{"formula": "hydroxylated (101) face of α-cristobalite (SiO2) bearing 4.9 Q³ silanols per nm²", "case": "etch step (*O)3Si(NH2) + HF(g) + H2O(g) → (*O)3SiF + H2O(g) + NH3(g) (HF replacing NH2, with H2O as the proton's relay), cell area 1.63 nm²", "xc": "r2SCAN+rVV10", "newly formed Si–F bond distance in the product state [Å]": 1.57}
{"formula": "silicon (100)-(2×1) with a single hydrogen on each dimer atom", "case": "etch step (*Ge)(*Si)(*SiH)SiF + HF(g) → (*Si)(*SiH)SiF2 + *GeH (HF breaking the Si-Ge back bond; Ge in place of one of the site's Si neighbours), 1.18 nm² supercell", "xc": "r2SCAN+rVV10", "d(Si–F) of the new bond in the product [Å]": 1.60, "d(Ge–H) of the new bond in the product [Å]": 1.54}